Calculated properties

| formula | space group | system | method | work function [eV] |
|---|---|---|---|---|
| MnMo2B4 | Immm, no. 71 | (015) slab | r2SCAN | 4.85 |